1. unsupported 8-cation-layer (010) slab cleaved from ferroelectric o-HfO2 (Pca21), top and bottom surfaces each with 2 adsorbed H2O per 26 Å² cell, polar direction c: one-shot HSE06 on r²SCAN+rVV10 orbitals and geometries (remark: not checked against measurements) ΔE vs. bulk m-phase (P21/c) and free H2O at 0 K 58.0 meV per cation, bulk energy of the parent phase with respect to monoclinic P21/c bulk 71.9 meV per cation